Simulation summary

r2SCAN-D4//PBE0-D3(BJ) run on the gas-phase reaction GeH2(NMe3) → GeH2 + NMe3 (remark: not checked against measurements) finished: bond dissociation enthalpy at 298 K = 127.1 kJ/mol
DD-RSH-CAM run on 2H-AlN, chromium in an interstitial position (Cr_{i}) (remark: a lower state may be missing; this method missed its lab check) finished: highest stable charge = 3 e, lowest stable charge = -2 e
a mean-field microkinetic model on r2SCAN+rVV10//rev-vdW-DF2 (worse than guessing on published processes) run on thermal ALD of Ru on Ru(0001) from Ru(C6H6)(tmm), then O2, doses: 10 Pa for 2 s then 100 Pa for 10 s, with 5 s purges, tmm: trimethylenemethane (remark: this model missed its lab check; the model has no sink for the precursor's carbon, so any that stays limits growth; self-limited growth, with solid RuO2 favoured) finished: net Ru growth per cycle (300 °C) = 3.4 atoms/nm²
r2SCAN + T-matrix and Boltzmann transport run on β-SiC, lanthanum at the carbon position (La_{C}), off-centre La configuration, q = +3, n_def = 1 × 10^20 cm^-3, phonon–electron scattering omitted (remark: this method missed its lab check on dopants that give free carriers; the defect's scattering is probably a little low; may not be converged in the phonon mesh) finished: lattice thermal conductivity at 300 K (free paths limited by boundaries to 20 nm) = 24.4 W/(m K), lattice thermal conductivity at 300 K (free paths limited by boundaries to 100 nm) = 44.5 W/(m K), lattice thermal conductivity at 300 K (free paths limited by boundaries to 1000 nm) = 62.5 W/(m K)
r2SCAN-D4//PBE0-D3(BJ) run on gas-phase reaction Al(nPr)3 → AlH(nPr)2 + propene (remark: not checked against measurements) finished: reaction enthalpy at 298 K = 116.4 kJ/mol
RPBE//r2SCAN+rVV10 run on clean silicon (001) surface with a 2×1 reconstruction, reaction PH2C(CH3)3(g) → PHC(CH3)3* + H* (dissociative adsorption) at neighbouring atoms of two dimers in one row (bare Si and bare Si), 2.36 nm² slab cell (remark: not checked against measurements; the path was followed in a higher electronic state) finished: reaction energy (from the separated reactants to the product) = -1.16 eV
LAK on r2SCAN geometries run on a-InGaZnO (In:Ga:Zn = 3:1:1), O atom (bonded to 3 In and 1 Zn; 3.93 Å from the defect) at interstitial H (charge -1; as a hydroxyl; nearest metals In at 2.5 Å, Zn at 2.7 Å, In at 2.7 Å, In at 2.8 Å and Zn at 3.1 Å) (remark: such values missed their lab check; a learned potential made the glass; it may ionize in a larger cell; metals trap two of the electrons, and in HSE06 such forms are almost never as stable as charge +1; the sign means little, as η is near 1) finished: quadrupole coupling C_Q of ¹⁷O = 1.82 MHz
r2SCAN meta-GGA run on polar orthorhombic (Pca21) Hf0.5Zr0.5O2 with Ca on 9.38% of the cation sites and compensating vacancies on 4.69% of the O sites, stress-free, one quasi-random Zr15Hf14Ca3O61 cell, single domain, axis 1 the long one and 3 along the polarization as counted from fluorite (remark: not checked against measurements; the polar phase is strongly distorted; a more distorted form of the stress-free polar phase is lower) finished: piezoelectric constant e33 = -0.77 C/m², piezoelectric constant e31 = 0.70 C/m², piezoelectric constant e32 = -2.34 C/m², piezoelectric constant e15 = 0.17 C/m², piezoelectric constant e24 = 0.53 C/m²
DFT-LDA run on wurtzite-structure AlN containing 4.17 at.% strontium and 4.17 at.% titanium relative to total cations, stress-free, Al44Sr2Ti2N48 SQS supercell, one configuration (remark: not checked against measurements) finished: lattice constant a = 3.132 Å, lattice constant c = 4.981 Å
PBEsol on r2SCAN geometries run on N1 Ti2 (P42/mnm), tin diffusion via vacancies, substituting for Ti, as a complex with a vacant Ti site (remark: the same calculation in r2SCAN missed its lab check) finished: activation energy of diffusion at a fixed vacancy concentration = 1.05 eV
PBEsol on HSE06 geometries run on monoclinic HfO2, tungsten in an interstitial position (W_{i}), charge -3, spin 1/2, about C1 symmetry, nucleus: W with 4 O at 2.09 to 2.23 Å and 6 Hf at 2.57 to 2.75 Å, part of the defect and with the most spin (remark: transition-metal guests' couplings missed their lab check; this charge is never the stable one; much of the isotropic part may be the PAW potential's error; the PAW potential made test molecules' isotropic parts too large; the orbital term is left out, and may be large; the isotropic part lacks core polarization) finished: isotropic ¹⁸³W hyperfine coupling a = 349 MHz
LDA + Kubo-Greenwood on PBEsol geometries run on amorphous CuAl2 (a-CuAl2), quenched from the melt, no thermal motion (remark: the same calculation in r2SCAN missed its lab check on glasses; a learned potential made the glass) finished: residual resistivity = 34.1 μΩ cm
HSE06 hybrid DFT run on low-density amorphous InGaZnO4 (mass density 5.53 g/cm³) containing an H_i defect, mean over 4 sites with 2 In around the hydroxyl's O (remark: a learned potential made the glass; not checked against measurements) finished: lowest single-hop barrier (charge +1, the proton moves to another O) = 0.92 eV
r2SCAN meta-GGA run on θ-Al2O3 (C2/m), chlorine in an interstitial position (Cl_{i}), ground-state configuration along the migration path (remark: not checked against measurements) finished: lowest principal value of the elastic dipole (positive if it expands the crystal) (charge -1, Fermi level at the valence band top) = 3.6 eV, middle principal value of the elastic dipole (positive if it expands the crystal) (charge -1, Fermi level at the valence band top) = 29.1 eV, highest principal value of the elastic dipole (positive if it expands the crystal) (charge -1, Fermi level at the valence band top) = 40.3 eV
DD-PBE0 on HSE06 geometries run on alpha-quartz SiO2 (P3221), hydrogen-fluorine pair (H_{i}–F_{O}), charge -1, spin 1/2, about C1 symmetry, nucleus: F with 1 Si at 1.68 Å, part of the defect, 2.79 Å from the atom with the most spin (remark: this charge is never the stable one) finished: isotropic ¹⁹F hyperfine coupling a = 42.7 MHz, axial ¹⁹F hyperfine coupling b (A∥ = a + 2b) = 53.3 MHz, net spin on the atom (in its Voronoi cell) = 0.039 electrons
transition-state theory on r2SCAN on r2SCAN+rVV10 geometries run on amorphous silicon oxycarbide with 9% C and no H (modelled as Si42C10O64), one CO2 molecule (remark: not checked against measurements; the glass is a bond-switching model; may hold only below about 10^3 Pa; for the intact gas, which may also react with the glass; uncertain by an order of magnitude or more; a real film may be far more permeable; in some cells one of the path's saddles is unconfirmed, so the barrier may be too low) finished: log10 of the permeability in mol/(m s Pa) (dilute gas, 25 °C, median over 5 cells) = -27.7
PBEsol ΔSCF on r2SCAN+rVV10 geometries run on Mo(110) with half a monolayer of O adsorbed at three-fold hollows in a (2×1) pattern, C atom (bonded to 3 H and C) of intact adsorbed RuCpEt(CO)2, θ = 0.89 nm⁻² (remark: not checked against measurements) finished: core-level C 1s binding-energy shift (relative to C bonded to 3 H and C in gaseous RuCpEt(CO)2, after adding the adsorbate-free surface's work function) = -0.70 eV
RPBE ΔSCF on r2SCAN+rVV10 geometries run on bare Ir(111), surface Ir atom (bonded to H and 9 Ir, and to Si of the adsorbate; 0.2 Å above the adsorbate-free surface's top heavy atom; one of 5 alike) beside reacted trisilylamine (split into H3NSi3 (on Ir) and 6 × H (on Ir)), coverage 0.98 per nm² (remark: its lab check passed, but had no case like this; other products may be lower) finished: core-level Ir 4f7/2 binding energy (from the Fermi level, calibrated to one measured line) = 60.78 eV, core-level Ir 4f7/2 binding-energy shift (relative to the substrate's own line) = -0.03 eV
r2SCAN-D4//ωB97X-D3(BJ) run on gaseous InMe2(OPh), name: dimethyl(phenoxo)indium (remark: not checked against measurements) finished: vertical ionization energy = 7.51 eV, adiabatic ionization energy = 7.02 eV, adiabatic electron affinity = 1.06 eV, anion vertical detachment energy = 1.89 eV
HSE06 hybrid DFT run on oxygen atom at a regular site near the amorphous Al2O3/amorphous InGaZnO4 interface, 1.4 Å into the amorphous Al2O3 from interface 2, total charge +1, reaction: among the atoms of O-H, a step that breaks In-O, In-O, In-O, Zn-O, O-Al, O-H, Al-O and Al-O and forms In-O, In-O, In-O, O-Al, O-Al and O-H (remark: one path at one site in one model; a more direct path may be much lower; may include a change elsewhere in the stack; the products have a lower arrangement; not checked against measurements) finished: reverse barrier = 1.07 eV
one-shot HSE06 on r2SCAN+rVV10 orbitals and geometries run on unsupported 4-cation-layer (010) slab cleaved from ferroelectric o-ZrO2 (Pca21), without surface passivation, polar axis along [001] (remark: this method missed its lab check; the k-mesh can miss a band edge) finished: ionisation energy (from the bulk band edge, mean of both faces) = 8.38 eV
B2GP-PLYP-D3(BJ)//ωB97X-D3(BJ) run on F⁻ production by DEA to gas-phase CF3NO with CF2NO as the neutral fragment, parent molecule: trifluoronitrosomethane (remark: not checked against measurements) finished: thermochemical threshold energy at 0 K = 0.86 eV
HSE06 hybrid DFT run on one H sitting in an O vacancy of amorphous Ga-Zn oxide having Ga:Zn = 1:5, mean over 5 sites with 1×Ga + 2×Zn around each (remark: a learned potential made the glass; not checked against measurements; leaves out levels buried in the valence band; some of its traps are shallow in r2SCAN, and may ionise in a larger cell) finished: filled Kohn-Sham defect level relative to the conduction band minimum (charge -1) = -1.01 eV
r2SCAN on r2SCAN+rVV10 geometries run on Si4O5N2 (amorphous), reaction Si-O + H2O → Si-OH + H-O of one molecule with one Si-O bond, attack at the Si of one SiO3N1 unit, 1.61 Å bond taken as typical, leaving O shared by 2 Si with a bridging angle of 149° (remark: the same calculation in r2SCAN+rVV10 missed its lab check on reaction energies; a learned potential made the glass; other bonds change too) finished: reaction energy (from the free gas and the empty glass, negative if favourable) = 1.29 eV
r2SCAN+rVV10 run on tetragonal (P42/nmc) ZrO2 with Nb on 3.12% of the cation sites and N on 1.56% of the anion sites, stress-free, one quasi-random Zr31NbO63N cell (remark: this method missed its lab check) finished: energy relative to the polar Pca21 phase = 24.7 meV per formula unit
optB88-vdW//rev-vdW-DF2 run on MoO2(NH)Cl2* dissociation to MoO2Cl2* + NH* on β-Mo2N(001) (Mo/N termination) (remark: this method puts whole depositions too far uphill) finished: reaction energy (each species adsorbed separately) = -1.42 eV
HSE06 ΔSCF on r2SCAN+rVV10 geometries run on Si0.5Ge0.5(100)-(2×1), with one H on each dimer atom, O atom (in CH3O2; bonded to H and C) of reacted HCOOH (turned into CH3O2 (with H from the slab, on Si)), coverage 0.82 per nm² (remark: one random arrangement of the alloy; other products may be lower) finished: core-level O 1s binding energy (from the vacuum level of the adsorbate-free surface, calibrated to one measured line) = 537.42 eV
HSE06 ΔSCF on r2SCAN geometries run on amorphous Ga-Zn oxide (Ga:Zn = 5:1), hydroxyl's O at interstitial H (charge -1; with two electrons trapped on metals) (remark: a learned potential made the glass; some sites may ionize in a larger cell; some sites include a lasting rearrangement of the glass; most sites are probably less stable than at charge +1) finished: scatter (1σ) of the core-level O 1s binding-energy shift (over 8 sites) = 0.75 eV
RPBE run on an N dangling bond (backed by two Si) near the interface of Si3N4 on the polar faces of Al0.25Ga0.75N, 5.5 Å into the amorphous Si3N4 from interface 1, the metal face, (0001), of Al0.25Ga0.75N against Si3N4, total charge 0, reaction: N• + H2 → N-H + H (remark: one path at one site in one model; the released atom ends up bonded, not free; not checked against measurements) finished: energy of the transition state relative to the neutral dangling bond alone and H2 in the gas = 1.48 eV, energy of the final state relative to the neutral dangling bond alone and H2 in the gas = 0.44 eV, reaction energy from separated reactants to separated products = 0.25 eV
PBEsol + Kubo-Greenwood run on ScAl (Pm-3m), randomly placed Al vacancies, 6.1 per 100 lattice sites, or 12% of the Al sites, atoms at rest, averaged over directions (remark: not checked against measurements) finished: residual resistivity = 119 μΩ cm, residual resistivity per defect concentration = 19 μΩ cm per % of sites
RPBE//r2SCAN+rVV10 run on TiN(111) slab with F adatoms filling all the positions that would continue the N sublattice, reaction F* + BuSH → SBu* + HF (BuSH = butanethiol), lateral cell area: 0.93 nm² (remark: not checked against measurements) finished: reaction energy (from the separated reactants to the adsorbed products) = 0.43 eV, reaction energy (from the separated reactants to the separated products) = 0.53 eV, desorption energy of the gaseous product = 0.10 eV
r2SCAN-D4//ωB97X-D3(BJ) run on gas-phase dissociative electron attachment e⁻ + Zr(vinyl)(OMe)3 → Zr(OMe)3 + C2H3⁻ (remark: not checked against measurements) finished: thermochemical threshold energy at 0 K = 2.72 eV